DFT results

Task: estimate the DFT (r2SCAN) result for a free-standing 0.59 nm diameter [001] nanowire of IrSi (space group Pnma) (12 atoms per repeat, as Ir6Si6) (remark: partly reconstructed from the ideal cut; magnetic here, unlike the bulk, perhaps spuriously).
Answer: mean relative bond-length change Δd/d0 on relaxing the ideal bulk-truncated structure 0.5 % and maximum wire width measured from nucleus to nucleus 4.9 Å

Task: estimate the DFT (r2SCAN) result for an O atom (bonded to 1 In, 1 Ga and 1 Zn; 2.77 Å from the defect) at interstitial H (charge -1; as H on metal; nearest metals In at 1.8 Å, Zn at 2.1 Å, In at 2.8 Å, Ga at 3.1 Å and Zn at 3.3 Å) in a-InGaZnO4 (cooling rate 270 K/ps) (remark: such values missed their lab check; a learned potential made the glass; usually not the lowest form at this charge; includes a lasting rearrangement of the glass).
Answer: nuclear quadrupole coupling constant C_Q of ¹⁷O -3.22 MHz and electric field gradient asymmetry parameter 0.82

Task: estimate the DFT (r2SCAN) result for palladium impurity at the CSL Σ9 (221)[1-10] symmetric tilt boundary in fcc copper (Cu-site substitution at the loosest site, GB area per solute 0.77 nm²) (remark: this method missed its lab check).
Answer: segregation energy relative to a substitutional site in bulk Cu (negative = favorable segregation) -0.07 eV

Task: estimate the RPBE result for Mo self-diffusion along the coincidence interface of Mo(110) with N-terminated WC-type TaN(0001) (lattices matched 15:14 by surface cells, in-plane rotation 0.4°, TaN lattice strained to fit by 1.4% and -0.7%) (remark: the same calculation in r2SCAN missed its lab check; an idealized interface; may depend on the cell's width).
Answer: change in diffusion activation energy from bulk to boundary (direction of lowest activation energy) -0.90 eV

Task: estimate the r²SCAN-D4//ωB97X-D3(BJ) result for the gas-phase ion-pair formation e⁻ + SiPhCl3 → SiPhCl2⁺ + Cl⁻ + e⁻ (remark: not checked against measurements).
Answer: 0 K thermochemical threshold energy 7.89 eV

Q: What does r²SCAN+rVV10 give for a shorted capacitor of wurtzite Al0.67Sc0.33N (0001) between Ti-ended TiN(111) electrodes (12 cation planes thick, ordered alloy with zigzag chains of the rarer cation, rock-salt TiN strained to fit the film, abrupt single-domain model, planes counted from the interface that the polarization points away from) (remark: not checked against measurements; the electrode is strained by up to 5.6%)?
A: The out-of-plane polar cation–anion displacement in cation layer 1 is 0.62 Å, the out-of-plane polar cation–anion displacement in cation layer 2 is 0.52 Å, the out-of-plane polar cation–anion displacement in cation layer 3 is 0.52 Å, the out-of-plane polar cation–anion displacement in cation layer 4 is 0.53 Å, the out-of-plane polar cation–anion displacement in cation layer 5 is 0.53 Å and the out-of-plane polar cation–anion displacement in cation layer 6 is 0.53 Å.

Task: estimate the DFT (PBEsol) result for Pd3B (space group Pnma) (structure optimized with r2SCAN, axes chosen so that b > a > c).
Answer: ballistic conductance per unit area across the (111) plane 0.569 ×10¹⁵ S/m²

Q: What does r²SCAN+rVV10 give for the etch step (*Si)2(*SiH)SiH + F2(g) → (*Si)(*SiH)SiHF + *SiF (F2 breaking the Si-Si back bond) on Si(100)-(2×1), with one H on each dimer atom (1.18 nm² cell)?
A: The zero-point energy correction to the reaction energy, from separated reactants to product is 0.08 eV.

Task: estimate the r²SCAN+SOC + Boltzmann transport with a constant mean free path result for YRh2Si2 (space group I4/mmm) (r2SCAN structure) (remark: the same calculation in r2SCAN missed its lab check).
Answer: Hall carrier density at 295 K from the absolute value of the average Hall coefficient 1.65 ×10²² cm⁻³ and carrier Hall mobility normalised to a mean free path of 1 nm at 295 K 2.41 cm² V⁻¹ s⁻¹

Task: estimate the r²SCAN+rVV10//rev-vdW-DF2 result for Ni(tmeda)Cl adsorbed on Ni/Si-terminated NiSi(111) (tmeda: tetramethylethylenediamine) (remark: the same calculation in rev-vdW-DF2 missed its lab check).
Answer: formation energy (reference states: Ni(s), CH4(g), NH3(g), HCl(g), H2(g)) 2.61 eV

Task: estimate the ωB97M-V/C-PCM//B3LYP-D4 result for the aqueous cleavage of the Si-N bond of Si(NHSiH3)2F-NHSiH3 (a cluster model of silicon nitride) by OH⁻ (3 further explicit waters, etchant at 1 mol/L, associative path) (remark: this method missed its lab check; in ωB97M-V/SMD it lies below a neighboring minimum, so is no barrier from that side).
Answer: Gibbs free energy of the second transition state (H transfer) relative to the separated reactants at 25 °C 17.9 kJ mol⁻¹

Task: estimate the DFT (PBEsol) result for monoclinic (P21/c) HfO2 with N on 3.12% of the anion sites and compensating vacancies on 1.56% of the O sites (clamped to the polar phase's (111) plane at -2% biaxial strain, in its own lowest orientation, Hf32O61N2 cell) (remark: not checked against measurements; the monoclinic phase is strongly distorted).
Answer: direction-averaged clamped-strain static permittivity 20.8, strain-clamped static permittivity along the film normal, long axis at ~55° and twofold axis at ~55° to the normal, normal within its acute angle 21.4, average ion-clamped dielectric constant ε∞ 5.04, minimum principal static dielectric constant (clamped, constant strain) 15.5, middle eigenvalue of the static dielectric tensor at fixed strain 20.8 and highest principal static k value at fixed strain 26.2

Task: estimate the transition-state theory on optB88-vdW//r²SCAN+rVV10 result for the reaction N-H* + Hf(MeCp)2Me(OMe) → N-Hf(MeCp)2(OMe)* + CH4 (Hf(MeCp)2Me(OMe) = methoxo(methyl)bis(methylcyclopentadienyl)hafnium) at a full inhibitor layer of acetic acid (bound by AcOH + NH2* → C2H3O2* + NH3; 4.3 per nm²) on amorphous Si3N4 film surface with NH2 and NH site densities of 4.3 and 4.3 nm⁻², respectively (1.16 nm² supercell, gas pressure 10 Pa) (remark: not checked against measurements; a spectator ligand has slipped on or left its metal; its edge-sharing tetrahedra may be unusually reactive; one patch of a glass that a learned potential made; the slab has a lower form; with estimated vibrations).
Answer: log10 of the net rate per site in s⁻¹ at 150 °C, for this reaction in the absence of competing ones -22.5, log10 of the net rate per site in s⁻¹ at 250 °C, for this reaction in the absence of competing ones -19.1 and log10 of the net rate per site in s⁻¹ at 350 °C, for this reaction in the absence of competing ones -16.8

Q: What does CCSD(T)//ωB97X-D3(BJ) give for the gas-phase dissociation SiMeCl2 → SiMeCl + Cl (remark: not checked against measurements)?
A: The BDE at 0 K is 3.29 eV.

Task: estimate the DFT (r2SCAN) result for polar orthorhombic (Pca21) Hf0.5Zr0.5O2 ((001) film, εxx = εyy = -1%, single SQS cell (Hf16Zr16O64)) (remark: not checked against measurements).
Answer: direction-averaged clamped-strain static permittivity 22.7, clamped out-of-plane dielectric constant of the film (static) 23.9, average ion-clamped dielectric constant ε∞ 4.88, ε11^S (static, a = long axis) 19.8, low-frequency dielectric constant along [010], clamped cell 24.3 and εc at fixed strain (static, polar axis) 23.9

Q: What does HSE06 on r²SCAN geometries give for an In atom (bonded to 5 O; 2.85 Å from the defect) at interstitial H (charge +1; as a hydroxyl; nearest metals Zn at 2.3 Å, Zn at 2.3 Å, Zn at 2.5 Å, In at 2.6 Å and In at 2.7 Å) in In-Ga-Zn oxide (amorphous, 3:1:2 metal atomic ratio) (remark: such values missed their lab check, which had only other elements; a learned potential made the glass)?
A: The nuclear quadrupole interaction constant C_Q(¹¹⁵In) is -160 MHz.